{"formula": "GaSb-I(110) surface", "case": "t_film = 4.3 Å", "xc": "GGA-PBEsol", "electron affinity [eV]": 3.93, "experiment": "electron affinity 4.06 eV (single crystal, (110) face, photoelectric threshold minus gap)"}
{"formula": "Zn5S3SeTe(100) surface", "sg": "#44", "case": "t_film = 3.9 Å", "xc": "LDA", "electron affinity [eV]": 3.38}
{"formula": "SbPO4", "sg": "P21/m", "case": "(010) surface, 18.2 Å film", "xc": "r²SCAN", "electron affinity [eV]": 2.92}
{"formula": "rock salt BaS(110) surface", "sg": "#225", "case": "t_film = 6.7 Å", "xc": "HSE06", "electron affinity [eV]": 1.97, "experiment": "BaS (cubic, Fm-3m): electron affinity 0.84 eV (800 K)"}
{"formula": "Al2In2BP5(010) surface", "sg": "#8", "case": "t_film = 5.8 Å", "xc": "r²SCAN", "electron affinity [eV]": 4.88}
{"formula": "Sn3SSe2", "sg": "P-3m1", "case": "(10-10) surface, 10.8 Å film", "xc": "GGA-PBE", "electron affinity [eV]": 4.22}
{"formula": "Ta2O5(010) surface", "sg": "#65", "case": "t_film = 19.5 Å", "xc": "HSE06@PBE", "electron affinity [eV]": 4.03, "experiment": "Ta2O5 (phase not stated): electron affinity 3.2 eV"}
{"formula": "Li2NbBiO6(11-20) surface", "sg": "#148", "case": "t_film = 10.5 Å", "xc": "GGA-PBE", "electron affinity [eV]": 6.28}
{"formula": "LiBiSeTe", "sg": "Pmn21", "case": "(100) surface, 8.9 Å film", "xc": "rev-vdW-DF2", "electron affinity [eV]": 4.33}
{"formula": "PbSn2SSe2", "sg": "P-3m1", "case": "(10-10) surface, 3.6 Å film", "xc": "GGA-PBEsol", "electron affinity [eV]": 4.39}
{"formula": "Be2CdZnTe3Se(010) surface", "sg": "#8", "case": "t_film = 4.1 Å", "xc": "r²SCAN", "electron affinity [eV]": 2.73}
{"formula": "diamond cubic Si(001) surface", "case": "H-terminated 14.9 Å slab", "xc": "HSE06@PBE", "electron affinity [eV]": 3.64}